Simulation summary

| crystal | case | functional | remark | electrostatic potential offset between vacuum plateaus (top minus bottom) [mV] |
|---|---|---|---|---|
| bilayer of GaSe-type Ga2SSe (S-Ga-Ga-Se from the bottom) on SnS2 in AbC CbbC stacking | sites labeled bottom to top, uppercase for anions and lowercase for cations, strained to the same lattice parameter | rev-vdW-DF2 | not checked against measurements | 300.9 |
| pair of parallel-oriented MoSi2N4 septuple layers stacked AbBcBbA BcCaCcB from bottom to top | at 4 GPa vertical pressure, sites listed from the bottom up, capitals for anions | HSE06-D3(BJ) on r2SCAN+rVV10 geometries | not checked against measurements | 236.6 |
| PtSSe (Se/Pt/S, bottom to top) atop monolayer PtSe2, AbC AcB stacking | sites labeled bottom to top, uppercase for anions and lowercase for cations, strained to the same lattice parameter | HSE06-D3(BJ) on r2SCAN+rVV10 geometries | not checked against measurements | -666.4 |
| antiparallel bilayer of CdI2-structured ZnBr2 atop GaSe in the AbbA AcB stacking order | sites labeled bottom to top, uppercase for anions and lowercase for cations, strained to the same lattice parameter | optB86b-vdW | not checked against measurements | 35.8 |